{"formula": "CaMnC2O6", "sg": "#148", "case": "in the unit cell of CaMgC2O6", "xc": "mBJ", "calculated band gap [eV]": 4.13}
{"formula": "SnGe7Si4", "sg": "#156", "case": "+3% isotropic strain within the (0001) plane", "xc": "DFT-PBEsol", "a [Å]": 4.113, "cell parameter along the c axis [Å]": 19.61, "density [g cm⁻³]": 4.274, "mean distance to the closest neighbouring atom [Å]": 2.462, "shortest center-to-vertex distance in the Ge coordination polyhedron [Å]": 2.415, "maximum first-shell Ge–neighbour separation r_max [Å]": 2.507}
{"formula": "ordered Cd0.2Zn0.8Se", "sg": "#160", "case": "-0.5% isotropic strain within the (0001) plane", "xc": "Stillinger-Weber (force field)", "energy relative to the unstrained structure [meV/atom]": 0.463, "⟨σ_∥⟩ (tension positive) [GPa]": -0.623}
{"formula": "TiZr2TaSe8", "sg": "#12", "case": "+1.5% isotropic strain within the (100) plane", "xc": "DFT-r2SCAN", "remark": "doubtful: the average over energy may be far from the value at the Fermi level itself, and can even change the other way", "density of states within about 0.4 eV of the Fermi energy [states/eV per atom]": 0.309}